DFT results

Task: estimate the r²SCAN result for AgK2F6 [I4/mmm, no. 139].
Answer: mass that the first step gives off as F2 6.3 %

Task: estimate the r²SCAN result for CaAgF4 [I4/mcm].
Answer: mass that the first step gives off as F2 5.7 %

Q: What does r²SCAN give for NiMgKF7 [C2/m, no. 12]?
A: The mass that the first step gives off as F2 is 3.7 %.